First-principles data

r²SCAN+U gives Ni2ZrO4 [P1, no. 1] a density of 6.01 g/cm^3 and an energy relative to competing phases of 52 meV/atom.

r²SCAN predicts that Nb6Co7 mu phase has a density of 8.94 g/cm^3, an energy relative to competing phases of 37 meV/atom, an E_coh of 5.59 eV/atom and an electronic DOS g(EF) of 0.88 per eV per atom.

r²SCAN+U+rVV10 predicts that SnVO2 [P-1, no. 2] has a density of 5.43 g/cm^3, an energy relative to competing phases of 67 meV/atom and an electronic DOS g(EF) of 0.04 per eV per atom.

r²SCAN+rVV10 predicts that Ta2S5 [C2/m, no. 12] has a density of 5.76 g/cm^3, an energy relative to competing phases of 20 meV/atom and an E_coh of 5.59 eV/atom.

r²SCAN predicts that Ca2YFe4Cu2Ge6 [I4/mmm] has a density of 6.22 g/cm^3, an energy relative to competing phases of 45 meV/atom, an E_coh of 4.25 eV/atom and an electronic DOS g(EF) of 0.54 per eV per atom.

r²SCAN gives MnPdGa [I4mm, no. 107] a density of 8.54 g/cm^3, an E_coh of 3.83 eV/atom and an electronic DOS g(EF) of 0.262 per eV per atom.

r²SCAN gives ErRuO4 [P-1, no. 2] a density of 7.85 g/cm^3 and an energy relative to competing phases of -35 meV/atom.

r²SCAN predicts that ScOsO4 [P2_1/c, no. 14] has a density of 7.25 g/cm^3, an energy relative to competing phases of -19 meV/atom and an E_coh of 6.18 eV/atom.